[r²SCAN+U+rVV10] Mg3CoO4 (Pm-3m): calculated minimum direct band gap = 3.33 eV
[r²SCAN+rVV10] Be2Ge3As2Te (P-4m2): calculated energy band gap = 0.76 eV
[r2SCAN meta-GGA] Li7AlNb2O10 (P-1): calculated energy band gap = 4.49 eV
[HSEsol] RbK2TmV2O8 (P-3m1) (remark: 4f moments left out): net magnetization = 0.00 Bohr magnetons per atom
[r²SCAN+rVV10] (100) Li5RhPd4In6 surface (F-43m): γ_surf = 1.16 J/m^2
[r2SCAN meta-GGA] Nb2Ni7 (C2/m): compression modulus = 228 GPa
[r2SCAN meta-GGA] MgMn3Au2Te12 (P21) (remark: the magnetic order is undecided): net magnetization = 0.00 Bohr magnetons per atom
[the study of a defect (r²SCAN, against HSE06's band edges)] BaB5C2N2H3 (Cm), Be-on-B substitution (Be_B): dopant formation energy ΔEf at EF = E_VBM + Eg/2 = 1.04 eV